DFT results

According to rev-vdW-DF2, the surface reaction CH<sub>3</sub>C(O)<sub>2</sub>CHC(C)O_ads → CH<sub>3</sub>C(O)<sub>2</sub>CHCO_ads + C<sub>ads</sub> over Rh(100) has a C-C distance in the transition state (breaking bond) of 1.86 Å, a magnitude of the transition state's imaginary frequency (rigid slab) of 403 cm-1, a net Bader charge on the adsorbate in the transition state of -1.40 e and a zero-point correction to the forward barrier of -0.07 eV. According to rev-vdW-DF2, CHCCH* → CHC* + CH* on O-precovered (13.0 nm⁻²) Ni/Si-terminated NiSi(111) (1.16 nm² surface supercell) (remark: the layer has a lower arrangement that the search missed; the barrier may be too high, as the path starts above the reactants' lowest state; the surface itself rearranges; counts from the reactant's rearranged layer; the top may be too high, as its layer is in a higher form than the reactant's; may include a further rebuilding of the surface) has a C-C distance in the transition state (breaking bond) of 1.93 Å, a magnitude of the transition state's imaginary frequency (rigid slab) of 235 cm-1, a net Bader charge on the adsorbate in the transition state of -3.58 e and a zero-point correction to the forward barrier of -0.10 eV. According to rev-vdW-DF2, the elementary step CHCHC* → CHC* + CH* on Ru/Si-terminated RuSi(110) in the CsCl structure, precovered with 14.4 Si nm⁻² (0.97 nm² surface supercell) (remark: the barrier may be far too high, as the path may not begin at the reactant's lowest pose; the surface itself rearranges) has a C-C distance in the transition state (breaking bond) of 2.23 Å, a magnitude of the transition state's imaginary frequency (rigid slab) of 539 cm-1, a net Bader charge on the adsorbate in the transition state of -3.94 e and a zero-point correction to the forward barrier of -0.09 eV.